compound & space group & theory & remark & ΔE$_{mix}$ vs. Fm$\bar{3}$m MgSe and Fm$\bar{3}$m ZnSe [meV atom⁻¹] \\
\hline
ordered Mg$_{0.25}$Zn$_{0.75}$Se & Pm$\bar{3}$m & PET-OMat-S (machine-learned potential) & doubtful: the cell and its end members may not have kept one structure & 6.558 \\